Q: What does PBEsol give for Hg2Zn3S2Se3 in R3m?
A: The volume is 23.5 Å^3/atom.